Task: estimate the PBEsol+D3 result for ordered AlSe0.5S0.5 [P-3m1].
Answer: theoretical VBM–CBM gap 1.0 eV

Q: What does r²SCAN+D3(BJ) give for the (100) surface of GaAl2NP2 [I-4m2] (7.3 Å film) (remark: doubtful: it includes the strain energy of another functional's geometry)?
A: The E_surf is 1.1 J m⁻².

Q: What does DFT-PBE give for Mg3LiAu2 [P-3m1] (remark: doubtful: it includes the strain energy of another functional's geometry)?
A: The ΔE_mix vs. Pm-3m MgAu and Pm-3m MgLi is -115.9 meV/atom.

Q: What does DFT-PBE give for a neutral Si antisite on the Fe site in ε-iron monosilicide [P2_13] (supercell of 32 atoms)?
A: The total spin magnetic moment of the cell is 2.003 μB and the largest atomic spin magnetic moment is 0.423 μB.

Q: What does DFT-PBEsol give for C-site B in Ge3C [P-4m2] (sublattice concentration 1/8)?
A: The ΔE_sub is -1.4 eV.

Q: What does DFT-PBEsol give for a neutral vacancy on the Al sublattice (next to 3 As and 1 P) in ordered AlP0.5As0.5 [R3m] (supercell of 52 atoms)?
A: The theoretical largest spacing between adjacent energy levels near the Fermi level is 0.876 eV and the theoretical highest occupied to lowest unoccupied eigenvalue gap is 0.000 eV.

Q: What does DFT-PBE give for the B2 TiRu (110) surface [Pm-3m] (6.5 Å slab)?
A: The mean distance to the closest neighbouring atom is 2.621 angstrom, the separation of the film's two opposite outermost atomic planes is 4.341 angstrom and the separation of the closest pair of atoms is 2.581 angstrom.

Q: What does DFT-PBEsol give for the gamma-aluminum trihydride (010) surface (7.3 Å slab) (remark: doubtful: the cells may differ in a second way, such as a distortion that only some of them made, so their differences needn't come from the stated change)?
A: The E_surf is 0.3 J m⁻².